Computed values

Ta3NbV2N3 in P1, No. 1 by MS2 (remark: doubtful: it includes the strain energy of another functional's geometry) => enthalpy of mixing ΔH_mix from the Cm end members TaNbN and TaVN 14.17 meV atom⁻¹